amorphous InGaZnO4 with 6.9 OH per nm², Ga atom (bonded to 3 C, and to O of the surface) of intact adsorbed GaEt3, coverage 0.86 per nm² by PBEsol ΔSCF on r²SCAN+rVV10 geometries (remark: its lab check passed, but had no case like this; one small patch, and a learned potential made the glass; the surface is metastable, as it has a lower form; its calibration, in a metal, may not carry over) → Ga 2p3/2 binding energy (referenced to the vacuum level of the adsorbate-free surface, calibrated to one measured line) 1120.64 eV